Calculated properties

Ti4GeC2Sb (P-6m2) was studied in PET-OMAD-S (machine-learned potential), where its shear modulus (Hill average) equals 91.43 GPa, its Young's modulus (Hill average) equals 227.5 GPa, its elastic constant C11 equals 251.2 GPa, its elastic constant C12 equals 94.15 GPa, its elastic constant C13 equals 93.17 GPa and its elastic constant C33 equals 272.2 GPa.

orthorhombic TaNb3Ru6 (Amm2) was studied in PET-OMat-S (machine-learned potential), where its shear modulus (Hill average) equals 65.15 GPa, its Young's modulus (Hill average) equals 177.8 GPa, its highest zone-centre vibration of the computed cell equals 253.8 cm⁻¹, its energy of mixing from Ta2Ru3 and Nb2Ru3 in the I4/mmm structure equals 0.601 meV/atom, its Poisson's ratio (Hill average) equals 0.364 and its longitudinal speed of sound in a polycrystal equals 5.242 km/s.

Within DFT-PBEsol, hexagonal KInSi (P-6m2) is found to have a shear modulus (Hill average) of 18.95 GPa, a Young's modulus (Hill average) of 46.67 GPa, an elastic constant C11 of 96.27 GPa, an elastic constant C12 of 32.22 GPa, an elastic constant C13 of 3.64 GPa and an elastic constant C33 of 34.17 GPa.

tetragonal BaSrW2O8 (I-4m2) was studied in LDA+U, where its shear modulus (Hill average) equals 18.33 GPa, its Young's modulus (Hill average) equals 50.60 GPa, its elastic constant C11 equals 130.4 GPa, its elastic constant C12 equals 29.28 GPa, its elastic constant C13 equals 40.54 GPa and its elastic constant C33 equals 158.0 GPa.

orthorhombic Mn3Ga2Al (Cmmm) was studied in PET-OMat-S (machine-learned potential), where its shear modulus (Hill average) equals 72.63 GPa, its Young's modulus (Hill average) equals 179.7 GPa, its Poisson's ratio (Hill average) equals 0.237, its longitudinal speed of sound in a polycrystal equals 5.527 km/s, its transverse speed of sound in a polycrystal equals 3.246 km/s and its elastic Debye temperature equals 452.1 K.

Within SevenNet-l3i5 (machine-learned potential), Sr2ZnO2Cl2 (I4/mmm) is found to have a shear modulus (Hill average) of 29.59 GPa, a Young's modulus (Hill average) of 75.17 GPa, an elastic constant C11 of 113.5 GPa, an elastic constant C12 of 72.57 GPa, an elastic constant C13 of 28.02 GPa and an elastic constant C33 of 58.25 GPa.

Within PET-MAD-S 1.6 (machine-learned potential), rhombohedral In2B5N6P (R3m) is found to have a shear modulus (Hill average) of 46.74 GPa, a Young's modulus (Hill average) of 130.6 GPa, an elastic constant C11 of 223.4 GPa, an elastic constant C12 of 197.5 GPa, an elastic constant C13 of 146.2 GPa and an elastic constant C33 of 554.0 GPa.

Within PET-OMat-S (machine-learned potential), tetragonal TaTiMoRh (P4mm) is found to have a shear modulus (Hill average) of 73.89 GPa, a Young's modulus (Hill average) of 197.4 GPa, an elastic constant C11 of 308.7 GPa, an elastic constant C12 of 179.3 GPa, an elastic constant C13 of 115.6 GPa and an elastic constant C33 of 364.3 GPa.

Within SevenNet-l3i5 (machine-learned potential), tetragonal YMoSi (P4/nmm) is found to have a shear modulus (Hill average) of 37.72 GPa, a Young's modulus (Hill average) of 98.51 GPa, an elastic constant C11 of 133.8 GPa, an elastic constant C12 of 102.4 GPa, an elastic constant C13 of 59.33 GPa and an elastic constant C33 of 91.05 GPa.

Within PET-MAD-S 1.6 (machine-learned potential), tetragonal Li2InAlS4 (I-42m) is found to have a shear modulus (Hill average) of 21.90 GPa, a Young's modulus (Hill average) of 56.82 GPa, an elastic constant C11 of 69.42 GPa, an elastic constant C12 of 47.91 GPa, an elastic constant C13 of 33.36 GPa and an elastic constant C33 of 58.27 GPa.

tetragonal HfMo2CN2 (I4mm) was studied in MACE-MPA-0 (machine-learned potential), where its shear modulus (Hill average) equals 125.3 GPa, its Young's modulus (Hill average) equals 334.1 GPa, its elastic constant C11 equals 506.9 GPa, its elastic constant C12 equals 318.6 GPa, its elastic constant C13 equals 199.6 GPa and its elastic constant C33 equals 556.4 GPa.

tetragonal ZrIr2Ga (I4/mmm) was studied in PET-OMat-S (machine-learned potential), where its shear modulus (Hill average) equals 74.24 GPa, its Young's modulus (Hill average) equals 198.7 GPa, its elastic constant C11 equals 256.5 GPa, its elastic constant C12 equals 186.2 GPa, its elastic constant C13 equals 164.9 GPa and its elastic constant C33 equals 300.2 GPa.

Within DFT-PBEsol, MgB2C2 (Pnnm) is found to have a shear modulus (Hill average) of 122.1 GPa, a Young's modulus (Hill average) of 284.7 GPa, a Poisson's ratio (Hill average) of 0.166, a longitudinal speed of sound in a polycrystal of 10.96 km/s and a transverse speed of sound in a polycrystal of 6.936 km/s.

monoclinic MgPbSn2Te4 (P2/m) was studied in DFT-PBEsol, where its shear modulus (Hill average) equals 25.51 GPa, its Young's modulus (Hill average) equals 64.76 GPa, its Poisson's ratio (Hill average) equals 0.269, its longitudinal speed of sound in a polycrystal equals 3.484 km/s, its transverse speed of sound in a polycrystal equals 1.958 km/s and its elastic Debye temperature equals 207.5 K.

Within PET-OMAD-S (machine-learned potential), cubic HfTa3CN3 (Pm-3m) is found to have a shear modulus (Hill average) of 151.7 GPa, a Young's modulus (Hill average) of 390.2 GPa, an elastic constant C11 of 667.1 GPa, an elastic constant C12 of 123.7 GPa, an elastic constant C44 of 100.5 GPa and a Poisson's ratio (Hill average) of 0.287.

Within MACE-MPA-0 (machine-learned potential), monoclinic Mg2Sb2O7 (C2/m) is found to have a shear modulus (Hill average) of 36.06 GPa, a Young's modulus (Hill average) of 94.60 GPa, a Poisson's ratio (Hill average) of 0.312, a longitudinal speed of sound in a polycrystal of 5.527 km/s, a transverse speed of sound in a polycrystal of 2.891 km/s and an elastic Debye temperature of 398.2 K.

rhombohedral Li2Ni3Si (R-3m) was studied in PET-OMat-S (machine-learned potential), where its shear modulus (Hill average) equals 59.02 GPa, its Young's modulus (Hill average) equals 150.8 GPa, its elastic constant C11 equals 191.7 GPa, its elastic constant C12 equals 66.61 GPa, its elastic constant C13 equals 72.45 GPa and its elastic constant C33 equals 210.2 GPa.

tetragonal Mg6LaHf (P4/mmm) was studied in PET-OMat-S (machine-learned potential), where its shear modulus (Hill average) equals 25.96 GPa, its Young's modulus (Hill average) equals 64.15 GPa, its elastic constant C11 equals 89.96 GPa, its elastic constant C12 equals 4.37 GPa, its elastic constant C13 equals 30.12 GPa and its elastic constant C33 equals 55.70 GPa.

Within PET-MAD-S 1.6 (machine-learned potential), orthorhombic Sc2PtCuAl4 (Amm2) is found to have a shear modulus (Hill average) of 62.29 GPa, a Young's modulus (Hill average) of 154.9 GPa, a Poisson's ratio (Hill average) of 0.244, a longitudinal speed of sound in a polycrystal of 5.708 km/s, a transverse speed of sound in a polycrystal of 3.323 km/s and an elastic Debye temperature of 428.6 K.

Within EAM (force field), rhombohedral TaW6 (R-3m) is found to have a shear modulus (Hill average) of 142.8 GPa, a Young's modulus (Hill average) of 368.2 GPa, an elastic constant C11 of 485.9 GPa, an elastic constant C12 of 197.8 GPa, an elastic constant C13 of 191.8 GPa and an elastic constant C33 of 488.4 GPa.

AgZnPO4 (I-4) was studied in DFT-PBEsol, where its shear modulus (Hill average) equals 19.31 GPa, its Young's modulus (Hill average) equals 52.05 GPa, its elastic constant C11 equals 95.59 GPa, its elastic constant C12 equals 69.83 GPa and its elastic constant C13 equals 44.15 GPa.

AgTlS (P-6m2) was studied in DFT (LDA), where its shear modulus (Hill average) equals 13.72 GPa, its Young's modulus (Hill average) equals 38.10 GPa, its Poisson's ratio (Hill average) equals 0.389, its longitudinal speed of sound in a polycrystal equals 2.956 km/s, its transverse speed of sound in a polycrystal equals 1.262 km/s and its elastic Debye temperature equals 151.3 K.

Within PET-MAD-S 1.6 (machine-learned potential), cubic magnesium polonide (F-43m) is found to have a shear modulus (Hill average) of 11.35 GPa, a Young's modulus (Hill average) of 30.34 GPa, an elastic constant C11 of 40.48 GPa, an elastic constant C12 of 26.19 GPa, an elastic constant C44 of 15.47 GPa and a Poisson's ratio (Hill average) of 0.337.

cubic lithium sulfide was studied in DFT-PBEsol, where its shear modulus (Hill average) equals 33.62 GPa, its Young's modulus (Hill average) equals 79.65 GPa, its elastic constant C11 equals 85.83 GPa, its elastic constant C12 equals 20.20 GPa and its elastic constant C44 equals 34.17 GPa.

Within PET-MAD-S 1.6 (machine-learned potential), CaAl2S4 (I422) is found to have a shear modulus (Hill average) of 25.01 GPa, a Young's modulus (Hill average) of 62.81 GPa, an elastic constant C11 of 57.17 GPa, an elastic constant C12 of 33.31 GPa, an elastic constant C13 of 19.15 GPa and an elastic constant C33 of 146.5 GPa.

KBaBiI6 (P312) was studied in DFT-PBEsol, where its shear modulus (Hill average) equals 2.61 GPa, its Young's modulus (Hill average) equals 7.16 GPa, its elastic constant C11 equals 15.96 GPa, its elastic constant C12 equals 11.41 GPa and its elastic constant C13 equals 6.54 GPa.

cubic Pt7Pd (Fm-3m) was studied in EAM (force field), where its shear modulus (Hill average) equals 63.39 GPa, its Young's modulus (Hill average) equals 177.0 GPa, its elastic constant C11 equals 345.1 GPa, its elastic constant C12 equals 254.5 GPa, its elastic constant C44 equals 79.39 GPa and its Poisson's ratio (Hill average) equals 0.396.

Cs2AcLaSe3S (Pm) was studied in PET-MAD-S 1.6 (machine-learned potential), where its shear modulus (Hill average) equals 20.26 GPa, its Young's modulus (Hill average) equals 50.70 GPa, its highest zone-centre vibration of the computed cell equals 202.7 cm⁻¹, its energy of mixing from Cs2AcLaS4 and Cs2AcLaSe4 in the P2/m structure equals 6.899 meV/atom, its Poisson's ratio (Hill average) equals 0.251 and its longitudinal speed of sound in a polycrystal equals 3.434 km/s.

cubic VCo3S4 (P-43m) was studied in DFT (LDA), where its shear modulus (Hill average) equals 26.48 GPa, its Young's modulus (Hill average) equals 71.44 GPa, its elastic constant C11 equals 145.0 GPa, its elastic constant C12 equals 45.76 GPa, its elastic constant C44 equals 16.92 GPa and its Poisson's ratio (Hill average) equals 0.349.

galena (lead sulfide) (Fm-3m) was studied in DFT-PBEsol, where its shear modulus (Hill average) equals 32.93 GPa, its Young's modulus (Hill average) equals 83.54 GPa, its elastic constant C11 equals 148.6 GPa, its elastic constant C12 equals 15.86 GPa, its elastic constant C44 equals 19.75 GPa and its Poisson's ratio (Hill average) equals 0.268. When PbS (Fm-3m) is measured, the shear modulus is 32.6 GPa (galena, 293 K), the Young's modulus is 70.2 GPa (rock salt, ultrasonic sound velocity), the C11 is 124 GPa (galena, 298 K), the C12 is 29.8 GPa (300 K), the C44 is 25 GPa (single crystal) and the Poisson's ratio is 0.28 (galena, isotropic mean value for mineral).

orthorhombic Mg2TaN3 (Cmc21) was studied in DFT-PBEsol, where its shear modulus (Hill average) equals 47.97 GPa, its Young's modulus (Hill average) equals 127.4 GPa, its Poisson's ratio (Hill average) equals 0.328, its longitudinal speed of sound in a polycrystal equals 5.715 km/s and its transverse speed of sound in a polycrystal equals 2.893 km/s.

Within DFT-PBEsol, RbGaPH (P63mc) is found to have a shear modulus (Hill average) of 26.79 GPa, a Young's modulus (Hill average) of 65.69 GPa, an elastic constant C11 of 89.16 GPa, an elastic constant C12 of 32.15 GPa and an elastic constant C13 of 19.43 GPa.